First-principles data

crystal  space group  theory  result
UNpCl6  #148  r2SCAN+U  electron effective mass for density of states calculations 11 m0; CB effective density of states at 300 K 9e+20 cm^-3; spacing of the two lowest conduction bands in the spin channel of the CBM 0.07 eV; energy distance to the bottom of the conduction band of opposite spin 0.81 eV; hole effective mass mp* 45 m0; hole density-of-states effective mass 24 m0
ordered Mg2Ge0.5Si0.5  #166  DFT-r2SCAN  electron effective mass for density of states calculations 0.59 m0; CB effective density of states at 300 K 1.1e+19 cm^-3; E_CB2 − E_CB1 0.39 eV; hole effective mass mp* 0.37 m0; hole density-of-states effective mass 1.8 m0; effective density of states at the valence band edge at 300 K 6.1e+19 cm^-3
rock-salt calcium sulphide  #225  DFT-r2SCAN  electron effective mass for density of states calculations 1.1 m0; CB effective density of states at 300 K 2.8e+19 cm^-3; E_CB2 − E_CB1 3.20 eV; hole effective mass mp* 0.88 m0; hole density-of-states effective mass 1.8 m0; effective density of states at the valence band edge at 300 K 5.8e+19 cm^-3
RbBiCr2O8  #52  DFT-r2SCAN  electron effective mass for density of states calculations 3.7 m0; CB effective density of states at 300 K 1.8e+20 cm^-3; E_CB2 − E_CB1 0.00 eV; hole effective mass mp* 3.6 m0; hole density-of-states effective mass 3.7 m0; effective density of states at the valence band edge at 300 K 1.8e+20 cm^-3
Cs4HfS4  #121  r2SCAN+rVV10  electron effective mass for density of states calculations 0.92 m0; CB effective density of states at 300 K 2.2e+19 cm^-3; E_CB2 − E_CB1 0.40 eV; hole effective mass mp* 3.1 m0; hole density-of-states effective mass 5.4 m0; effective density of states at the valence band edge at 300 K 3.2e+20 cm^-3
Rb2Be(SO4)2·2H2O  #14  DFT-r2SCAN  electron effective mass for density of states calculations 0.55 m0; CB effective density of states at 300 K 1e+19 cm^-3; E_CB2 − E_CB1 0.83 eV; hole density-of-states effective mass 22 m0; effective density of states at the valence band edge at 300 K 2.6e+21 cm^-3; energy separation between the two highest valence bands 0.00 eV
KSb2O4(PO4)  #15  DFT-r2SCAN  electron effective mass for density of states calculations 0.51 m0; CB effective density of states at 300 K 9.2e+18 cm^-3; E_CB2 − E_CB1 0.50 eV; hole effective mass mp* 8.5 m0; hole density-of-states effective mass 12 m0; effective density of states at the valence band edge at 300 K 1e+21 cm^-3
PmRhTe  F-43m  DFT-r2SCAN  electron effective mass for density of states calculations 1.5 m0; CB effective density of states at 300 K 4.5e+19 cm^-3; E_CB2 − E_CB1 0.26 eV; hole effective mass mp* 0.26 m0; hole density-of-states effective mass 0.84 m0; effective density of states at the valence band edge at 300 K 1.9e+19 cm^-3
BaIrTeO6  #149  DFT-r2SCAN  electron effective mass for density of states calculations 6.7 m0; CB effective density of states at 300 K 4.4e+20 cm^-3; spacing of the two lowest conduction bands in the spin channel of the CBM 0.01 eV; energy distance to the bottom of the conduction band of opposite spin 1.77 eV; hole effective mass mp* 6.2 m0; hole density-of-states effective mass 5.1 m0
Cs2HgSiF6  Fm-3m  DFT-r2SCAN  electron effective mass for density of states calculations 3.6 m0; CB effective density of states at 300 K 1.7e+20 cm^-3; E_CB2 − E_CB1 0.46 eV; hole effective mass mp* 6.9 m0; hole density-of-states effective mass 15 m0; effective density of states at the valence band edge at 300 K 1.5e+21 cm^-3
RbLiHfF6  #163  DFT-r2SCAN  electron effective mass for density of states calculations 0.62 m0; CB effective density of states at 300 K 1.2e+19 cm^-3; E_CB2 − E_CB1 0.40 eV; hole effective mass mp* 21 m0; hole density-of-states effective mass 26 m0; effective density of states at the valence band edge at 300 K 3.4e+21 cm^-3
Li3PaGe2Se6  #12  DFT-r2SCAN  electron effective mass for density of states calculations 17 m0; CB effective density of states at 300 K 1.7e+21 cm^-3; E_CB2 − E_CB1 0.05 eV; hole effective mass mp* 0.54 m0; hole density-of-states effective mass 1.2 m0; effective density of states at the valence band edge at 300 K 3.3e+19 cm^-3
Rb6Si2O7  #14  DFT-r2SCAN  electron effective mass for density of states calculations 0.44 m0; CB effective density of states at 300 K 7.3e+18 cm^-3; E_CB2 − E_CB1 1.40 eV; hole effective mass mp* 5.2 m0; hole density-of-states effective mass 4.8 m0; effective density of states at the valence band edge at 300 K 2.7e+20 cm^-3
Li4SrSb2  #166  DFT-r2SCAN  electron effective mass for density of states calculations 1.2 m0; CB effective density of states at 300 K 3.4e+19 cm^-3; E_CB2 − E_CB1 0.88 eV; hole effective mass mp* 0.44 m0; hole density-of-states effective mass 0.96 m0; effective density of states at the valence band edge at 300 K 2.3e+19 cm^-3
C11H15N3O3  #4  r2SCAN+rVV10  electron effective mass for density of states calculations 13 m0; CB effective density of states at 300 K 1.2e+21 cm^-3; E_CB2 − E_CB1 0.00 eV; hole effective mass mp* 14 m0; hole density-of-states effective mass 14 m0; effective density of states at the valence band edge at 300 K 1.3e+21 cm^-3
Tl2HgNpI6  #146  r2SCAN+rVV10  electron effective mass for density of states calculations 11 m0; CB effective density of states at 300 K 8.9e+20 cm^-3; spacing of the two lowest conduction bands in the spin channel of the CBM 0.01 eV; energy distance to the bottom of the conduction band of opposite spin 0.78 eV; hole effective mass mp* 1.7 m0; hole density-of-states effective mass 0.88 m0
β-Y2Si2O7  C2/m  DFT-r2SCAN  electron effective mass for density of states calculations 0.56 m0; CB effective density of states at 300 K 1.1e+19 cm^-3; E_CB2 − E_CB1 0.84 eV; hole effective mass mp* 3.2 m0; hole density-of-states effective mass 4.2 m0; effective density of states at the valence band edge at 300 K 2.2e+20 cm^-3
CsLiScBr5  C2/c  r2SCAN+rVV10  electron effective mass for density of states calculations 4.7 m0; CB effective density of states at 300 K 2.5e+20 cm^-3; E_CB2 − E_CB1 0.05 eV; hole effective mass mp* 6.2 m0; hole density-of-states effective mass 10 m0; effective density of states at the valence band edge at 300 K 8.2e+20 cm^-3
Rb2NpO4(O2)  #71  DFT-r2SCAN  electron effective mass for density of states calculations 30 m0; CB effective density of states at 300 K 4.1e+21 cm^-3; spacing of the two lowest conduction bands in the spin channel of the CBM 0.63 eV; hole effective mass mp* 20 m0; hole density-of-states effective mass 14 m0; effective density of states at the valence band edge at 300 K 1.3e+21 cm^-3
Cu2CoFe3(PO4)6  #146  r2SCAN+U  electron effective mass for density of states calculations 7.9 m0; CB effective density of states at 300 K 5.5e+20 cm^-3; spacing of the two lowest conduction bands in the spin channel of the CBM 0.00 eV; energy distance to the bottom of the conduction band of opposite spin 0.04 eV; hole effective mass mp* 3.0 m0; hole density-of-states effective mass 4.3 m0
CdNiGe2O6  #15  r2SCAN+U  electron effective mass for density of states calculations 0.31 m0; CB effective density of states at 300 K 4.3e+18 cm^-3; spacing of the two lowest conduction bands in the spin channel of the CBM 1.86 eV; hole effective mass mp* 5.8 m0; hole density-of-states effective mass 9.9 m0; effective density of states at the valence band edge at 300 K 7.8e+20 cm^-3
BaMg2Bi2  #70  r2SCAN+rVV10  electron effective mass for density of states calculations 0.38 m0; CB effective density of states at 300 K 5.9e+18 cm^-3; E_CB2 − E_CB1 0.32 eV; hole effective mass mp* 0.36 m0; hole density-of-states effective mass 0.37 m0; effective density of states at the valence band edge at 300 K 5.6e+18 cm^-3
KTlSiSeS2  #12  r2SCAN+rVV10  electron effective mass for density of states calculations 1.8 m0; CB effective density of states at 300 K 6.3e+19 cm^-3; E_CB2 − E_CB1 0.86 eV; hole effective mass mp* 0.81 m0; hole density-of-states effective mass 4.1 m0; effective density of states at the valence band edge at 300 K 2.1e+20 cm^-3
RbKZrF6  P-31c  DFT-r2SCAN  electron effective mass for density of states calculations 1.3 m0; CB effective density of states at 300 K 3.9e+19 cm^-3; E_CB2 − E_CB1 0.06 eV; hole effective mass mp* 48 m0; hole density-of-states effective mass 34 m0; effective density of states at the valence band edge at 300 K 5.1e+21 cm^-3